hexagonal UAu2 [P6/mmm, hexagonal], (10-10) facet, slab thickness = 8.3 Å
functional: r2SCAN meta-GGA
remark: not the ground state
work function: 4.6 eV

hexagonal YPt2Al [P63/mmc, hexagonal], (11-20) facet, slab thickness = 10.8 Å
functional: DFT (PBEsol)
work function: 4.0 eV

ScPdGa, (001) slab, thickness t ≈ 8 Å
functional: DFT (PBEsol)
work function: 4.4 eV

BaPt4Si4, (100) slab, slab thickness of about 13 Å, indexed in the ordered cell, Pt atoms nearest the surface replaced with Cu
functional: r2SCAN meta-GGA
work function: 4.1 eV

tetragonal BaZnGe3 [I4mm, tetragonal], (100) facet, slab thickness = 7.1 Å
functional: r2SCAN meta-GGA
work function: 3.5 eV

rhombohedral Sr2NiCu [R3m, rhombohedral], (11-20) facet, slab thickness = 6.2 Å
functional: r2SCAN+rVV10
work function: 3.0 eV

tetragonal TaNb2Ge2 [P4/mbm, tetragonal], (100) facet, slab thickness = 6.8 Å
functional: HSEsol
work function: 4.3 eV

trigonal Ti10Sn7 [P-31m, trigonal], (10-10) facet, slab thickness = 14.1 Å
functional: DFT (PBEsol)
work function: 4.5 eV

trigonal LaScPd2Ga2 [P-3m1, trigonal], (10-10) facet, slab thickness = 3.8 Å
functional: vdW-DF
remark: doubtful
work function: 3.9 eV

hexagonal Fr3As [P63/mmc, hexagonal], (0001) facet, slab thickness = 5.7 Å
functional: v2-sregTM
remark: doubtful
work function: 1.9 eV

MgHfZrAg, (110) slab, thickness t ≈ 9 Å
functional: r2SCAN meta-GGA
work function: 3.8 eV

tetragonal Nb4CoAs [P4/mcc, tetragonal], (101) facet, slab thickness = 5.9 Å
functional: r2SCAN+rVV10
work function: 4.0 eV

Pt4PdCu4 [I4/mmm], (100) surface, 8.0 Å film
functional: r2SCAN+SOC
work function: 4.9 eV

monoclinic AgTeI [C2/m, monoclinic], (110) facet, slab thickness = 11.7 Å
functional: HISS+SOC
work function: 6.0 eV

CuAl8, (100) slab, ~8 Å slab cut parallel to the {110} planes of the cubic parent structure
functional: r2SCAN meta-GGA
work function: 3.9 eV

SrScP, (100) slab, roughly 10 angstroms thick, using the ordered phase's crystallographic axes
functional: vdW-DF3-opt1
work function: 3.3 eV